DFT-HSE06 gives a (100) surface slab of Ir$_{2}$CoZn (approx. thickness 9 Å, Mn instead of the outermost Co) a total magnetic moment per atom of 0.63 μ_B/atom. DFT-r2SCAN predicts that MnFe$_{5}$Ni$_{6}$ (C2/m) has a total magnetic moment per atom of 1.85 μ_B/atom. DFT-r2SCAN gives the (1 0 0) CoPd$_{5}$ surface (Cmmm) (5.7-Å-thick slab) a total magnetic moment per atom of 0.65 μ_B/atom. DFT-HSE06 gives Ti$_{6}$WO$_{12}$ (R$\bar{3}$) a total magnetic moment per atom of 0.32 μ_B/atom. rev-vdW-DF2 gives VSn2TaSe8 (P2/m) a total magnetic moment per atom of 0.03 μ_B/atom. DFT-HSE06 gives W$_{4}$Mn$_{3}$Cr$_{5}$Ge$_{2}$Si$_{2}$ (Fmm2) a total magnetic moment per atom of 0.93 μ_B/atom. vdW-DF-cx gives NiWO$_{4}$ (P2$_{1}$/c) a total magnetic moment per atom of 0.33 μ_B/atom. DFT (LDA) predicts that the (001) surface of NpAs (Fm-3m) (11.4 Å film) has a total magnetic moment per atom of 1.87 μ_B/atom. DFT (LDA) gives a (100) surface slab of MoCo$_{2}$Pt (approx. thickness 7 Å, Ni instead of the outermost Co) a total magnetic moment per atom of 0.13 μ_B/atom. HSE03 predicts that the (0 0 1) FePtNi surface (C2) (10.6-Å-thick slab) (remark: doubtful: the run may have ended in a false, metastable or unconverged electronic or spin state) has a total magnetic moment per atom of 1.55 μ_B/atom. r2SCAN+SOC gives the (0 0 1) Gd$_{2}$ZrO$_{5}$ surface (Cmcm) (5.4-Å-thick slab) a total magnetic moment per atom of 1.74 μ_B/atom. DFT-r2SCAN predicts that MnNi3 (R-3m) has a total magnetic moment per atom of 1.40 μ_B/atom. Experimentally, MnNi3 (Cu3Au(L1_2) type, ordered, Pm-3m) has a saturation moment per atom of 1.1 μB (extrapolated to 0 K, highest reported value).